ordered MoSe<sub>1.5</sub>Te<sub>0.5</sub> [#10], atomically thin sheet, layer count 2 / HSE06+D3 / cleavage energy: 0.4 J/m²
(11-20)-oriented Y<sub>2</sub>CN<sub>2</sub>O<sub>2</sub> surface [#164], d<sub>slab</sub> = 9.2 Å / DFT (PBEsol) / E<sub>vac</sub> − E<sub>CBM</sub>: 1.5 eV
ordered ScBiTe<sub>0.25</sub>Se<sub>0.75</sub> [#107] / PET-MAD-S 1.6 (machine-learned potential) / maximum phonon frequency at Γ (simulation cell): 245.4 cm⁻¹
Sr3BSbO3 [P63/mmc], Se substituting for Sb, 1 in 6 / BEEF-vdW (remark: doubtful: it includes the strain energy of another functional's geometry) / substitution energy: -0.1 eV
(100)-oriented CsMgBi surface [#129], d<sub>slab</sub> = 12.5 Å / TM (remark: doubtful: it includes the strain energy of another functional's geometry) / surface formation energy: 0.4 J/m²
red lead [#55], Pb-site vanadium (site 1 of 2), 1 of 12 replaced / hybrid DFT (HSE06) (remark: doubtful: the run may have ended in a false, metastable or unconverged electronic or spin state) / calculated width of the largest electronic gap close to E<sub>F</sub>: 0.496 eV / calculated gap between the highest occupied and lowest unoccupied levels: 0.000 eV / total magnetic moment per cell: 0.000 μB / maximum local spin moment: 0.000 μB; vs experiment: undoped Pb3O4 (red lead, P42/mbc): band gap = 2.14 eV
MgHgS2 [Cm] / DFT (LDA) / formation energy from the elements: -1.0 eV per atom
LiTiNO [#59], neutral antisite Ti on the Li sublattice, 32 atoms per supercell / DFT (PBEsol) / average outward movement of the atoms coordinating the defect site: -0.095 Å / largest displacement of a host atom: 0.127 Å